monoclinic hafnium oxide, S replacing O adjacent to Al replacing Hf, q = -1, 4-fold coordinated O site, host O–Hf bond lengths 2.14–2.25 Å
functional: r²SCAN
remark: such values missed their lab check
initial-state O 1s binding-energy shift from the perfect crystal (one atom 2.1 Å from the defect's centre): -0.37 eV
initial-state O 1s binding-energy shift from the perfect crystal (one atom 2.3 Å from the defect's centre): -0.29 eV
initial-state O 1s binding-energy shift from the perfect crystal (one atom 2.4 Å from the defect's centre): -0.37 eV
initial-state O 1s binding-energy shift from the perfect crystal (one atom 2.5 Å from the defect's centre): -0.65 eV
initial-state O 1s binding-energy shift from the perfect crystal (one atom 2.6 Å from the defect's centre): -1.01 eV
initial-state O 1s binding-energy shift from the perfect crystal (one atom 2.9 Å from the defect's centre): -0.25 eV

cubic Y2O3 (Ia-3), N on O's site next to a vacancy of Y, charge +2, on the Y site with 6 O at 2.25 to 2.33 Å
functional: r²SCAN
remark: such values missed their lab check
initial-state O 1s binding-energy shift from the perfect crystal (one atom 3.8 Å from the defect's centre): 0.60 eV
initial-state O 1s binding-energy shift from the perfect crystal (one atom 4.1 Å from the defect's centre): 0.60 eV
initial-state O 1s binding-energy shift from the perfect crystal (one atom 5.3 Å from the defect's centre): 0.72 eV

monoclinic ZrO2 (P21/c), Sr on Zr's site next to interstitial H, charge -1
functional: r²SCAN
remark: such values missed their lab check
initial-state O 1s binding-energy shift from the perfect crystal (one atom 3.2 Å from the defect's centre): -0.42 eV
initial-state O 1s binding-energy shift from the perfect crystal (one atom 3.5 Å from the defect's centre, the lower in value of 2 sorts there): -0.60 eV
initial-state O 1s binding-energy shift from the perfect crystal (one atom 3.5 Å from the defect's centre, the higher in value of 2 sorts there): -0.12 eV
initial-state O 1s binding-energy shift from the perfect crystal (one atom 3.7 Å from the defect's centre): -0.14 eV
initial-state O 1s binding-energy shift from the perfect crystal (one atom 3.9 Å from the defect's centre): -0.56 eV

beta-Ga2O3 (C2/m), C on O's site next to Hf on Ga's site, charge -1, on the Ga site with 6 O at 1.94 to 2.08 Å and the O site with 4 Ga at 1.87 to 2.08 Å
functional: r²SCAN
remark: such values missed their lab check
initial-state O 1s binding-energy shift from the perfect crystal (mean over 2 atoms 3.2 Å from the defect's centre): -0.53 eV
initial-state O 1s binding-energy shift from the perfect crystal (mean over 2 atoms 3.8 Å from the defect's centre): -0.56 eV
initial-state O 1s binding-energy shift from the perfect crystal (one atom 4.0 Å from the defect's centre): -0.57 eV

corundum (alumina), N replacing O adjacent to Ga replacing Al, net charge +3 e
functional: r²SCAN
remark: such values missed their lab check
initial-state O 1s binding-energy shift from the perfect crystal (one atom 2.9 Å from the defect's centre): 1.39 eV
initial-state O 1s binding-energy shift from the perfect crystal (one atom 3.3 Å from the defect's centre): 0.89 eV
initial-state O 1s binding-energy shift from the perfect crystal (one atom 3.5 Å from the defect's centre): 1.37 eV

ordered Hf0.5Zr0.5O2 (Pc), Y replacing Hf adjacent to F replacing O, -2 charge state, polar o-phase, Hf and Zr ordered on alternate (001) planes, O site with O–Zr = 2.04–2.16 Å (×2) and O–Hf = 2.13 Å (×1)
functional: r²SCAN
remark: such values missed their lab check
initial-state O 1s binding-energy shift from the perfect crystal (one atom 2.2 Å from the defect's centre, the lower in value of 2 sorts there): -0.39 eV
initial-state O 1s binding-energy shift from the perfect crystal (one atom 2.2 Å from the defect's centre, the higher in value of 2 sorts there): -0.24 eV
initial-state O 1s binding-energy shift from the perfect crystal (one atom 2.4 Å from the defect's centre, the lower in value of 2 sorts there): -0.65 eV
initial-state O 1s binding-energy shift from the perfect crystal (one atom 2.4 Å from the defect's centre, the higher in value of 2 sorts there): -0.49 eV
initial-state O 1s binding-energy shift from the perfect crystal (one atom 2.6 Å from the defect's centre): -0.61 eV
initial-state O 1s binding-energy shift from the perfect crystal (one atom 3.2 Å from the defect's centre, the lower in value of 2 sorts there): -0.51 eV